Computed values

- bare amorphous InGaZnO4, reacted SiH3(NMe2) (split into C2H8NSi (on O and Zn) and H (on Ga)), coverage 0.86 per nm²: r²SCAN on r²SCAN+rVV10 geometries (remark: one small patch, and a learned potential made the glass; other products may be lower) vacuum-level shift upon adsorption (vs. the adsorbate-free surface) -0.87 eV
- AlMe2Cl adsorbed on Co(0001), with a full layer of H in fcc hollows, coverage 1.19 per nm², intact: r²SCAN+rVV10 E_def(surface) 0.04 eV, deformation energy of the adsorbate 0.10 eV, interaction energy (E_int) of the distorted fragments, adsorbate and surface -0.72 eV, dispersion component of the adsorption energy from the nonlocal correlation functional -0.40 eV
- gaseous SeOCl, name: chlorooxoselenium: PBE0-D3(BJ)//ωB97X-D3(BJ) (remark: this method's mean absolute error is over its lab check's limit; a ground state's spin is unsure) EA (adiabatic) 2.04 eV
- gas-phase dissociation AlCl2(OtBu) → AlCl2 + OtBu: r²SCAN-D4//ωB97X-D3(BJ) (remark: not checked against measurements) bond dissociation energy D_0 4.66 eV
- amorphous HfO2 with 6.7 OH/nm², reaction O-H* + MoCl5 → O-MoCl4* + HCl at a full inhibitor layer of aniline (bound by aniline + OH* → C6H6N* + H2O; 4.2 per nm²), less one molecule per cell,, 10 Pa gas pressure, 1.19 nm² cell: transition-state theory on r²SCAN+rVV10 (remark: not checked against measurements; one patch of a glass that a learned potential made; with estimated vibrations) Arrhenius Ea of the reaction from the adsorbed state at 400 °C 0.86 eV, log10 A (s⁻¹), reaction from the adsorbed state, 400 °C 13.5, log10 of the forward rate constant from the adsorbed state (s⁻¹) at 400 °C 7.0, lg of the reactive collision probability at the surface at 400 °C 0.0
- SiH2Cl2 adsorbed on α-cristobalite SiO2(101) with 2.4 OSiMe3 and 2.4 OH per nm², coverage 0.61 per nm², intact: rev-vdW-DF2//r²SCAN+rVV10 (remark: not checked against measurements; distant slab atoms move, so it may depend on the cell's size; one of several forms of this termination) ΔE_ads (negative means binding) -0.38 eV
- monoclinic Al8Mo3 [#12], single Al self-diffusion hop by the vacancy mechanism, hop distance 2.65 Å, (Δx/a, Δy/b, Δz/c) = (-0.04, -0.5, 0.18) for β = 101°, from the 4i Al site having Al as its closest neighbor (2.65 Å) to a symmetry-related site: r²SCAN (remark: not checked against measurements) saddle-point energy relative to the initial state 0.62 eV
- hexagonal La2O3, point defect F_O, lowest-energy configuration for each charge state: r²SCAN (remark: not checked against measurements) lowest principal value of the elastic dipole tensor for q = +1, EF = E_VBM (positive = expansive) 1.8 eV, middle eigenvalue of the elastic dipole tensor, charge state +1, EF at the valence band maximum (positive for lattice expansion) 1.9 eV, P_max(q = +1, EF = E_VBM), largest eigenvalue of the elastic dipole tensor (positive = expansion) 1.9 eV